According to SevenNet-l3i5 (machine-learned potential), CoGa3 (P42/mnm) (+1% uniaxial strain along [100]) has a strain energy of 0.412 meV/atom and a uniaxial normal stress (compression negative) of 0.828 GPa.
At the r2SCAN level, 3C-aluminium nitride (+1% (111) biaxial strain) shows a strain energy of 3.345 meV/atom and a mean in-plane stress σ_∥ (positive = tensile) of 5.058 GPa.